RPBE on r2SCAN geometries predicts that Cu diffusing interstitially in ZrC (zirconium(IV) carbide) (Fm-3m) (remark: not checked against measurements) has a 3D migration barrier of 1.22 eV and a dissolution energy of Cu at the rate-limiting saddle point (reference: bulk copper) of 6.18 eV.

transition-state theory on rev-vdW-DF2//r2SCAN+rVV10 gives the reaction BCl3(g) → BCl2* + Cl* (dissociative adsorption) at the two atoms of one dimer (bare Si and bare Si) on otherwise Cl-terminated Si(001)-(2×1) (2.36 nm² supercell) (remark: r2SCAN+rVV10 missed its lab check on barriers; a barrierless path may exist) a base-10 logarithm of the forward reaction rate (s⁻¹ per vacant site) for the gaseous reactant at 1 Torr and 400 °C of 3.0, a base-10 logarithm of the forward reaction rate (s⁻¹ per vacant site) for the gaseous reactant at 1 Torr and 600 °C of 2.8, a base-10 logarithm of the forward reaction rate (s⁻¹ per vacant site) for the gaseous reactant at 1 Torr and 800 °C of 2.8, a base-10 logarithm of the forward reaction rate (s⁻¹ per vacant site) for the gaseous reactant at 1 Torr and 1000 °C of 2.7, a log_10 k(400 °C) for barrier crossing by the adsorbed reactant (k in s⁻¹) of 11.3 and a log_10 k(600 °C) for barrier crossing by the adsorbed reactant (k in s⁻¹) of 11.5.

ωB97X-D3(BJ) predicts that gaseous Si(NH2)2⁺ (doublet, cation of: diamidosilicon) has a r(Si-N) (center to ligand) of 1.650 Å and a θ(N–Si–N) of 121 degrees.

DFT-r2SCAN predicts that the intrinsic stacking fault on (111) in a random zinc-blende Ga0.5In0.5Sb alloy (without segregation) (remark: this method missed its lab check) has a γSF of 39.0 mJ/m².

HISS predicts that the N_O defect in a-In-Ga-O (In/Ga = 1/5) (at an O site with original Ga–O bond lengths of 1.84, 1.90 and 1.98 Å) (remark: a learned potential made the glass; not checked against measurements, and a related check on crystals missed; a single hole may be bound too weakly; one site in one model; includes a lasting rearrangement of the glass) has a transition level ε(-/0) measured down from the CBM of 1.35 eV and a transition level ε(-/0) measured from the VBM of 2.84 eV.

B2GP-PLYP-D3(BJ)//ωB97X-D3(BJ) gives the gas-phase dissociative ionization e⁻ + Cu(thd) → Cu⁺ + thd + 2 e⁻ (thd: 2,2,6,6-tetramethyl-3,5-heptanedionato) (remark: not checked against measurements) a 0 K thermochemical limit for the reaction of 11.41 eV.

HSE06 on r2SCAN geometries gives a Ga atom (with a share of the trapped electrons; neighbours O at 1.90, 1.90 and 1.91 Å; nearest metal Zn at 2.49 Å; 1.42 Å from the defect) at an O vacancy (charge 0; the missing O was bonded to 2 Ga and 2 Zn; nearest metals Ga at 1.4 Å, Zn at 1.6 Å, Zn at 2.3 Å, Ga at 2.4 Å and Zn at 3.5 Å) in amorphous InGaZnO4 (remark: such values missed their lab check; a learned potential made the glass) a ⁷¹Ga C_Q of -16.6 MHz and a ηQ of 0.77.

ωB97M-V/SMD//B3LYP-D4 with no outer waters predicts that the aqueous conversion of [Zn(C3H4N2)2(H2O)4]²⁺ (octahedral, singlet, ligand bound by 2 ring N, protonated at ring N ×2) to [Zn(C3H4N2)2(H2O)2]²⁺ (tetrahedral, singlet, ligand bound by 2 ring N, protonated at ring N ×2) (balanced by liquid water; ligand, in any protonation state: imidazole) (remark: not checked against measurements) has a standard Gibbs energy change (ΔG°, 25 °C) of -4.2 kJ/mol.

optB88-vdW//rev-vdW-DF2 gives Cl* on Mo(110) with 6.2 pre-adsorbed I* per nm² (surface cell area 1.12 nm²) (remark: the same calculation in rev-vdW-DF2 missed its lab check on clean surfaces) an adsorption energy (negative values indicate binding) of -3.87 eV and a weakening of adsorption relative to the clean surface (positive if weaker) of 0.50 eV.

r2SCAN+rVV10//rev-vdW-DF2 predicts that the reaction CH2NH2* → CH2* + NH2* on Si/Ti-terminated C54-TiSi2(131) (axes a < b < c) (remark: not checked against measurements) has a ΔE of reaction with adsorbates at infinite separation of -0.84 eV.

CCSD(T)//ωB97X-D3(BJ) gives the gas-phase dissociative electron attachment e⁻ + MgH(OMe) → MgH + OCH3⁻ (remark: not checked against measurements) a 0 K thermochemical limit for the reaction of 2.73 eV.

ωB97M-V//ωB97X-D3(BJ) gives the gas-phase dissociation MoCp2Me⁺ → MoCp2⁺ + CH3 (remark: not checked against measurements; a ground state's spin is unsure) an energy change on dissociation at 0 K of 1.80 eV.

rev-vdW-DF2 on r2SCAN+rVV10 geometries gives one neon atom on suspended monolayer 1H-MoS2 with a single top-side sulfur vacancy (remark: r2SCAN+rVV10 missed its lab check on the few such cases measured; partly strain, at r2SCAN+rVV10's lattice constant) an energy at the top of the permeation barrier, measured from the gas-phase level of 8.14 eV and a barrier to pass through the sheet from its physisorption well on the upper side of 8.19 eV.

HSE06 on r2SCAN geometries predicts that an In atom (with a share of the trapped electrons; neighbours O at 2.11, 2.14, 2.15, 2.31 and 2.51 Å; nearest metal In at 2.92 Å; 2.91 Å from the defect) at interstitial H (charge -1; as a hydroxyl; nearest metals Ga at 2.4 Å, Zn at 2.6 Å, In at 2.8 Å, In at 2.9 Å and Ga at 3.2 Å) in a-In–Ga–Zn–O with cation ratio In:Ga:Zn = 1:4:1 (remark: such values missed their lab check, which had only other elements; a learned potential made the glass; metals trap two of the electrons, and in HSE06 such forms are almost never as stable as charge +1) has an indium-115 quadrupolar coupling C_Q of 329 MHz and a ηQ of 0.27.

r2SCAN+rVV10 gives HfO2 (polar orthorhombic Pca2₁) doped with Al on 6.25% of the cation sublattice and charge-balanced by vacancies on 1.56% of O sites (film orientation (001), +1% biaxial strain, Hf30Al2O63 simulation cell, one quasi-random structure) a mean atomic charge of Al from Bader analysis of 2.59 e, a mean atomic charge of Hf from Bader analysis of 2.73 e and a mean atomic charge of O from Bader analysis of -1.38 e.

r2SCAN with HSE06 band edges gives interstitial Cu in o-hafnium(IV) oxide (Pca21) (remark: a lower state may be missing; less sure for a partly filled d or f shell; the carriers may be the host's own; a charge may not be stable; the host's gap may be too narrow) a transition level ε(2+/3+) measured from the VBM of 0.66 eV and a transition level ε(2+/3+) measured down from the CBM of 5.42 eV.

r2SCAN+rVV10 predicts that the reaction O-[C3H9Si]* + HfCl4 → O-HfCl3* + [C3H9Si]Cl at a full inhibitor layer of (dimethylamino)trimethylsilane (bound by SiMe3(NMe2) + H* → SiC3H9* + C2H7N; 2.8 per nm²) on Cu2O(100) with 5.6 bridging OH per nm² (a model of copper's native oxide) (1.43 nm² cell) (remark: not checked against measurements; other bonds change too) has an adsorbed-product state energy with respect to the isolated reactants of 0.97 eV and an overall reaction energy, separated reactants to separated products of -0.33 eV.

PW6B95-D3(BJ)//ωB97X-D3(BJ) predicts that an intermediate in the insertion TiBr4(g) + SiF2(g) → Ti(SiBrF2)Br3(g) (in the singlet state, with the new bonds and those yet to be cleaved) (remark: not checked against measurements) has a H_rel (298 K, separated reactants as zero) of -41.6 kJ/mol.

ωB97X-D3(BJ) gives gaseous ZrCpH2⁻ (triplet, anion of: (cyclopentadienyl)dihydridozirconium) a Hirshfeld atomic spin population of each lone hydrogen atom on the central zirconium of 0.02.

RPBE + dilute-defect thermodynamics predicts that interstitial Si in CaSi2 (R-3m) (Si-Si dumbbell on Si's site, oriented about ⟨010⟩) (remark: not checked against measurements) has an apparent activation energy of defect formation at 300 °C in the perfectly stoichiometric compound of 2.03 eV, an apparent defect formation energy at 300 °C, 0.2 at.% excess Ca of 2.85 eV and an apparent defect formation energy at 300 °C, 0.2 at.% excess Si of 1.63 eV.

CCSD(T)//ωB97X-D3(BJ) gives the gas-phase dissociative electron attachment e⁻ + GaHEt → GaH⁻ + C2H5 (remark: not checked against measurements) a 0 K thermochemical limit for the reaction of 1.13 eV.

DFT-PBEsol predicts that tetragonal ZrO2:Ca,Ta (P42/nmc, 3.12% Ca and 6.25% Ta relative to all cations) (zero pressure, one Zr29Ta2CaO64 SQS) (remark: the same calculation in r2SCAN+rVV10 missed its lab check) has an average low-frequency dielectric constant at constant strain of 52.6, a smallest principal component of the clamped static dielectric tensor of 22.3, an intermediate principal static dielectric constant at constant strain of 60.8 and a largest principal static dielectric constant at fixed strain of 74.7.

PBE0-D3(BJ)//ωB97X-D3(BJ) gives the gas-phase dissociative ionization e⁻ + Si(CH2Ph)(OMe)3 → Si(OMe)3 + CH2Ph⁺ + 2 e⁻ (remark: not checked against measurements) a 0 K thermochemical limit for the reaction of 10.73 eV.

transition-state theory on r2SCAN+rVV10 predicts that the reaction Mo(PhEt)2 → C16H19Mo* + H* (by C-H scission; Mo(PhEt)2 = bis(ethylbenzene)molybdenum) at a full inhibitor layer of trimethoxy(propyl)silane (bound by Si(nPr)(OMe)3 → SiC5H13O2* + CH2O* + ½ H2; 2.0 per nm²) on clean W(110) (surface cell area 1.48 nm², p = 10 Pa) (remark: not checked against measurements; assumes that the H is carried off; the inhibitors move aside, over an unknown barrier; with estimated vibrations) has a log10 of the site-normalized net reaction rate in s⁻¹ at 150 °C, with competing channels neglected of -16.4, a log10 of the site-normalized net reaction rate in s⁻¹ at 250 °C, with competing channels neglected of -13.9 and a log10 of the site-normalized net reaction rate in s⁻¹ at 350 °C, with competing channels neglected of -12.1.